Calculated properties

HfSiAs (P4/nmm), gap: HSE06 by r2SCAN, with independent particles => absorber thickness for OD = 3 at λ = 193 nm 36 nm, real part of the film's complex refractive index at 193 nm 1.70, k (film, λ = 193 nm) 2.94
PbSnS2 (P21/m) by HSE => calculated E_g 1.21 eV; vs lab value: PbSnS2 (Pnma): optical gap 1.05 eV
Dy3GaTe2 (dysprosium gallium telluride) (Immm, no. 71) by r²SCAN (remark: without scattering by electrons; metallic, and in good metals electrons carry most of the heat; the lattice part leaves out scattering by electrons, so may be too high) => aa component of the lattice thermal conductivity tensor at room temperature (BTE with r2SCAN force constants) 10.44 W/m·K, lattice contribution to the thermal conductivity along b at room temperature (Boltzmann transport, r2SCAN meta-GGA) 11.31 W/m·K, phonon thermal conductivity along the c axis at room temperature from r2SCAN Boltzmann transport calculations 9.01 W/m·K, mean κ_lat at room temperature with no phonon–isotope scattering (r2SCAN phonon BTE) 10.42 W/m·K, lattice thermal conductivity along the most conductive direction at room temperature (BTE, r2SCAN) 11.31 W/m·K
Mn-Fe-Al compound MnFeAl (P4/nmm, no. 129) by r²SCAN => largest atomic magnetic moment 3.55 Bohr magnetons, saturation magnetization 0.00 T, Fermi-level spin polarization magnitude 0.00 %, ferromagnetic stabilization energy relative to the lowest competing magnetic order -5 meV per magnetic atom
Li-Cd-In compound Li4CdIn3 (Im-3m, no. 229), (110) surface plane by r2SCAN+rVV10 => surface energy γ 0.73 J/m²
TaSb3O8 (Pc, no. 7) by r²SCAN => V/N 13.3 Å³ per atom
ZnBe3Te4 (I-42m), temperature: 300 by r2SCAN+rVV10 => phonon thermal conductivity along the c axis at room temperature from r2SCAN Boltzmann transport calculations 21.24 W/m·K
NaMnTiTe4 (sodium manganese titanium telluride) (Pm, no. 6), (001) surface plane by r²SCAN => surface energy γ 0.20 J/m²